DFT results

Crystal  System  Theory  Remark  Zr 3d5/2 CLS relative to the substrate component [eV]
bare monoclinic ZrO2(-111)  surface Zr atom (bonded to 6 O, and to F of the adsorbate; 0.8 Å below the adsorbate-free surface's top heavy atom; one of 2 alike) beside reacted hexafluorobutadiene (split into C4F4 (on O and Zr) and 2 × F (on Zr)), coverage 0.75 per nm²  PBEsol ΔSCF on r2SCAN+rVV10 geometries  its lab check passed, but had no case like this; other products may be lower; less sure for a transition metal in a compound  0.22